{"formula": "Cu1 O2 Sn1", "sg": "P4mm", "case": "freestanding sheet, 2 layers", "xc": "DFT-LDA", "remark": "doubtful", "density of states within about 0.2 eV of the Fermi level [states/eV per atom]": 0.332}
{"formula": "Ge2 Mg1 O6 Zn1", "sg": "R3", "case": "neutral zinc-on-germanium antisite defect (site 2 of 2), 40-atom cell, from the pure elements", "xc": "GGA-PBEsol", "formation energy [eV]": 4.5}
{"formula": "Pt1 Se1 Te1", "sg": "P3m1", "case": "neutral selenium-on-tellurium antisite defect, 27-atom cell, from the pure elements", "xc": "PBE+D3(BJ)", "formation energy [eV]": 0.1}
{"formula": "Cu2ScGaO4", "sg": "P-3m1", "case": "Ti substituting for Ga, 1 in 4", "xc": "vdW-DF-cx", "remark": "doubtful: the moment doesn't fit the electron count, so bands are partly filled on this k-mesh", "net spin moment of the cell [μB]": 0.852, "largest spin moment on one atom [μB]": 0.661}
{"formula": "Al1 Ga4 P5(100) surface", "sg": "I-4m2", "case": "3.9 Å film", "xc": "PBE+D3(BJ)", "ionization energy [eV]": 5.7}
{"formula": "NiNbO4", "sg": "P2/c", "xc": "optB88-vdW", "calculated band gap [eV]": 0.0}
{"formula": "fcc Pt", "case": "palladium on a lattice site, 1 in 27", "xc": "r2SCAN meta-GGA", "substitution energy [eV]": -0.1}
{"formula": "Cl1 Cr1 O1", "case": "selenium at the chlorine position in a sheet, 25% Se", "xc": "PBEsol+U", "net spin moment of the cell [μB]": 11, "largest spin moment on one atom [μB]": 2.630}
{"formula": "Ca1 Cl2", "sg": "Fm-3m", "expt.": "Ca1 Cl2 (deformed rutile, Pnnm): static permittivity 10.5", "xc": "GGA-PBEsol", "static dielectric constant": 10}
{"formula": "GeSiO4", "sg": "P21/c", "xc": "GGA-PBE", "formation energy [eV/atom]": -2.1}
{"formula": "SnSi5", "sg": "Imm2", "xc": "GGA-PBEsol", "volume [Å³/atom]": 22}
{"formula": "Co1 Ge1 Ni1 Si1(110) surface", "sg": "Pmm2", "case": "6.7 Å film", "xc": "GGA-PBEsol", "surface energy [J/m2]": 1.3}
{"formula": "Al6 Ga1 In4 N12 Y1", "sg": "P1", "xc": "HSE06 hybrid DFT", "calculated band gap [eV]": 2.8}
{"formula": "S3 Sn1 Te1 Ti1", "sg": "P3m1", "xc": "r2SCAN meta-GGA", "density of states within about 0.4 eV of the Fermi level [states/eV per atom]": 0.175}
{"formula": "CdI2-type MgCl2", "expt.": "MgCl2 (R-3m): band gap 9.2 eV", "xc": "rVV10", "calculated smallest direct gap [eV]": 5.108}
{"formula": "Pd1 Te2", "case": "slab model of the (10-10) surface, about 10 Å thick, with S for the outermost Te", "xc": "GGA-PBEsol", "mean distance to the nearest neighbour [Å]": 2.549, "height between the outermost atoms [Å]": 8.154, "distance from a replaced site to the nearest atom of the rest of the film [Å]": 2.451}
{"formula": "Si", "sg": "I-43m", "expt.": "Si (cubic, Fd-3m): band gap 1.12 eV (298 K)", "xc": "HSE06 hybrid DFT", "calculated widest gap near the Fermi level [eV]": 1.923, "calculated gap between filled and empty levels [eV]": 1.923}
{"formula": "Ge3 S1 Se1 Te1(11-20) surface", "sg": "P3m1", "case": "7.9 Å film", "xc": "GGA-PBE", "remark": "doubtful: it includes the strain energy of another functional's geometry", "surface energy [J/m2]": 0.1}
{"formula": "NbC", "sg": "P63/mmc", "case": "(11-20) surface, 4.7 Å film", "xc": "GGA-PBE", "density of states within about 0.2 eV of the Fermi level [states/eV per atom]": 0.499}
{"formula": "trigonal Te", "sg": "P3221", "case": "(10-11) surface, 8.5 Å film", "xc": "PET-OMat-S (machine-learned potential)", "surface energy [J/m2]": 0.2}
{"formula": "Al2 O4 Zn1", "sg": "I41/amd", "case": "cobalt at the aluminum position, 1 in 8", "xc": "GGA-PBE", "substitution energy [eV]": 4.9}
{"formula": "Ca1 Ga1 Ge1 H1(11-20) surface", "sg": "P3m1", "case": "6.2 Å film", "xc": "DFT-LDA", "calculated band gap [eV]": 0.4}
{"formula": "defect chalcopyrite ZnAl2Se4", "case": "neutral aluminum vacancy (site 1 of 2), 35-atom cell, from the pure elements", "xc": "DFT-LDA", "remark": "doubtful: it includes the strain energy of another functional's geometry", "formation energy [eV]": 4.1}
{"formula": "Ge1 N4 Si2", "sg": "P21/m", "case": "neutral nitrogen vacancy (site 4 of 4), 28-atom cell", "xc": "GGA-PBE", "mean outward shift of the defect site's first shell of neighbours [Å]": -0.051, "largest shift of a host atom [Å]": 0.134}